First-principles data

Formula  Symmetry  System  Method  Remark  Result
tetragonal FePd5Sb  P4/mmm, no. 123  -1.5% uniaxial strain along [110]  HSE  -  near-Fermi-level density of states (DOS, window half-width ≈ 0.4 eV) 0.204 states/eV per atom; maximum spin magnetic moment on a single atom 3.933 Bohr magnetons
hexagonal ZrNbGaC  P-6m2, no. 187  -  PET-OMat-S (machine-learned potential)  -  elastic constant C44 94.48 GPa; ν (Hill average) 0.245; polycrystalline P-wave velocity 6.047 km s⁻¹; vt (polycrystal) 3.516 km s⁻¹; ΘD (elastic) 462.4 K
monoclinic C4H9N7  P21/m, no. 11  at 6 GPa  HSEsol  doubtful  effective mass of electrons 2.26 m₀
tetragonal Sr3In2O6  I4/mmm, no. 139  -0.75% biaxial strain in the (001) plane  r²SCAN  -  orientationally averaged effective hole mass (harmonic average) 0.876 m₀; energy relative to the unstrained structure 1.550 meV/atom; mean biaxial stress (tension positive) -1.910 GPa
C6H8O4  P1  +1.2% biaxial strain in the (010) plane  SCAN+rVV10  -  orientationally averaged effective hole mass (harmonic average) 4.662 m₀
LaN2  Fm-3m  -  HSEsol  -  near-Fermi-level density of states (DOS, window half-width ≈ 0.2 eV) 0.982 states/eV per atom; mean Fermi speed 4.084 10⁵ m/s
rhombohedral CdGe2  R-3m, no. 166  -  HSE  -  theoretical band gap 0.00 eV
Ba3CaHf2Se8  P-3m1  -  SevenNet-l3i5 (machine-learned potential)  -  atomic volume 33.9 Å^3/atom